Formula  Symmetry  Case  Functional  Remark  Result
cubic zirconium mononitride (ZrN)  Fm-3m, no. 225  Sb impurity, rich limits from the elemental reference phases or the onset of spontaneous vacancy formation, neglecting secondary compound phases  optB86b-vdW on r2SCAN geometries  not checked against measurements  Zr-rich equilibrium activation enthalpy of interstitial diffusion, with its most stable site as the zero of energy 9.06 eV; N-rich equilibrium activation enthalpy of interstitial diffusion, with its most stable site as the zero of energy 11.26 eV
vacant N site close to the coherent, pseudomorphic Al0.5Ga0.5N/GaN(0001) interface  -  6.1 Å into Al0.5Ga0.5N from interface 1, the Ga-polarity (0001) surface of GaN adjoining Al0.5Ga0.5N, 2 Al + 2 Ga first neighbours  TASK  one site in one model; shallow levels aren't counted  stable charge state at the VBM of GaN 1 e; equilibrium charge state with EF at the conduction band edge of GaN 0.00 e
SiHI2 adsorbed on Ru/Si-terminated CsCl-type RuSi(110) precovered with 12.3 O per nm²  -  0.97 nm² cell  rev-vdW-DF2  the surface itself rearranges; the layer rearranges into a lower form than its reference; the search may have missed a lower arrangement of the layer; may include a further rebuilding of the surface  net Bader charge of the adsorbate 0.16 e; work-function difference between the surface with and without the adsorbate 0.02 eV; highest unscaled harmonic adsorbate frequency ω_max 2122 1/cm
HfO2  Pca21  C on O's site next to Sc on Hf's site, in its lowest form at each charge  HSE06 hybrid DFT  the supercell may bias an open shell's anisotropy; not checked against measurements  defect level E(+3/+2) − Ev, hydrostatic strain with ΔV/V₀ = -1.5% 2.778 eV; defect level E(+3/+2) − Ev, hydrostatic strain with ΔV/V₀ = +1.5% 2.932 eV; (+3/+2) charge transition level above the VBM at -2% biaxial strain in the (001) plane 2.719 eV; (+3/+2) charge transition level above the VBM at +2% biaxial strain in the (001) plane 2.972 eV; defect level E(+3/+2) − Ev, uniaxially stressed along [100] to -1% strain 2.794 eV; defect level E(+3/+2) − Ev, uniaxially stressed along [100] to +1% strain 2.913 eV
interstitial H near the β-Ga2O3(010)/a-SiO2 interface  -  1.6 Å into the amorphous SiO2 from interface 2, bonded to 1 O at charge +1, bonded to 1 Ga at charge -1, Fermi level at the VBM of β-Ga2O3, against H2 molecules  HISS  one site in one model; not checked against measurements  formation energy of the defect with charge q = +1 -4.55 eV
N on Si's site near the interface of nitrided SiO2 on Si(001)  -  2.6 Å into the Si from interface 1  r2SCAN meta-GGA  one site in one model; shallow levels aren't counted; includes a wider rearrangement of the stack  stable charge state q for EF = EV (Si) 0.00 e; charge state of lowest formation energy at the Si conduction band minimum -1 e
Mn solute at the hcp Ru (21-31) twin boundary  -  substitutional at Ru site, 3.21 solute atoms/nm²  r2SCAN + Landauer transport  this method missed its lab check on pure metals' clean boundaries; the functionals differ widely on the added resistance; what a magnetic solute adds depends strongly on the functional; may not be converged  specific resistance of the spin-up channel 1.61 fΩ m²; AR_↓ 1.85 fΩ m²
AlH2(CH3) adsorbed on Al/Ru-terminated RuAl(110)  -  -  rev-vdW-DF2  a bond is so stretched that an adsorbate may be little more than its pieces  change in zero-point energy upon adsorption 0.03 eV; net Bader charge of the adsorbate 0.61 e; ΔΦ_ads at an area of 1.01 nm² per adsorbate -0.16 eV; highest unscaled harmonic adsorbate frequency ω_max 3021 1/cm
HfO2(-111) (monoclinic, fluorinated surface, 18.3 F/nm²)  -  reaction Hf* + 4 F* + 4 NH3(g) → Hf vacancy + Hf(NH2)4(g) + 4 HF(g) at a top Hf atom (originally bonded to 6 F; already out on the surface, 6.3 Å from its lattice site), 1.31 nm² cell of a rebuilt version of the surface  r2SCAN+rVV10  this method missed its lab check on which materials etch; the surface has many rebuilt forms, and lower ones may exist; the surface is metastable, as it has a lower form  energy of the overall reaction per atom removed 7.64 eV
ZrSiO4  I41/amd  vacancy of Si, net spin 1 μB at charge -1 and 0 μB at charge -2, in a metastable form at charge -1  HSE06 hybrid DFT  one charge is never the lowest (negative U); such barriers missed their lab check, and real ones can be far lower  classical electron-capture energy barrier from the crossing of the configuration-coordinate curves, initial charge -1 1.02 eV; Marcus-theory energy barrier to electron capture, initial charge -1 0.44 eV; Marcus barrier for hole capture in charge state -2 0.19 eV
SiO2(101) (α-cristobalite, 4.9 single silanols/nm²)  -  band of the torsion of OH bonded to Si (one mode per cell) at the reacting site after the step B-O-H* + HfCl4 → B-O-HfCl3* + HCl (earlier: BCl3 binds at O-H and loses Cl as HCl, then H2O replaces the grafted group's Cl with OH, releasing HCl (twice)), A_cell = 1.6 nm²  r2SCAN+rVV10  such values missed their lab check in r2SCAN+rVV10; the product may have lower forms  harmonic vibrational wavenumber ν̃ 759 1/cm
the reaction Hf(NH2)(Cp)* → Hf(Cp)* + NH2* on Hf/N-terminated HfN(100)  -  -  harmonic transition-state theory on rev-vdW-DF2  this method missed its lab check on barriers  base-10 logarithm of the forward reaction rate constant in s⁻¹ at 200 °C -2.7; base-10 logarithm of the forward reaction rate constant in s⁻¹ at 300 °C 0.1; base-10 logarithm of the forward reaction rate constant in s⁻¹ at 400 °C 2.0; log10 of the site-normalized backward rate constant in s⁻¹ at unit coverages, 300 °C 11.0
interstitial Fe atom in fluorinated silicate glass (SiOF) containing 7% F  -  q = -1, midgap Fermi level, mean over the most stable site in each supercell  PBEsol on r2SCAN geometries  not checked against measurements; the glass is a bond-switching model  insertion energy relative to bulk Fe 6.05 eV; solution energy relative to a free Fe atom 0.39 eV
Al2O3 on InGaZnO4 (both amorphous)  -  O vacancy with added S (charge +6; 0.9 Å into the amorphous InGaZnO4 from the interface; nearest its centre are S at 0.0 Å, O at 1.5 Å and O at 1.5 Å) in a stack  PBEsol on HSE06 geometries  atoms' shifts narrowly missed their lab check; one small model of the interface; includes a wider rearrangement of the stack; an unsure alignment; atoms move off their sites  defect-induced initial-state O 1s binding-energy shift for one atom 3.5 Å from the defect center (higher-valued of 2 site types at that distance) 0.84 eV; defect-induced initial-state In 3d CLS of a single atom at 3.5 Å from the centre of the defect 0.60 eV; defect-induced initial-state O 1s CLS of a single atom at 3.6 Å from the centre of the defect 0.90 eV; defect-induced initial-state Al 2p CLS of a single atom at 3.6 Å from the centre of the defect 1.12 eV
otherwise hydrogen-covered silicon (110) face  -  gain peak (mostly the umbrella of CH3 bonded to Ga) in the infrared difference spectrum (after less before, reacting groups only, field normal to the surface, 20 cm-1 line width) of the step Ga(CH3)3(g) → Ga(CH3)2* + CH3* (at two bonded surface atoms (bare Si and bare Si)), A_cell = 1.3 nm²  r2SCAN+rVV10  not checked against measurements; the product may have lower forms  IR band strength gained per cell, quoted for a single line with the same peak height 2.1 km/mol
one Br atom on free-standing single-layer 1H-WS2 with an opposite-face S divacancy of minimal separation  -  landing-site geometry  r2SCAN+rVV10  -  distance to the membrane center plane 1.96 angstrom; Br Bader charge -0.39 e; Br magnetic moment integrated in the PAW sphere 0.00 μ_B; nearest-neighbor distance from guest Br to sheet W 2.58 angstrom; maximum displacement of the membrane atoms 0.23 angstrom; net spin magnetisation 1 μ_B